First-principles data

With HISS, we obtain for Mn₂N [P6₃/mmc, no. 194] (at 6 gigapascals) a V/N of 8 Å^3/atom.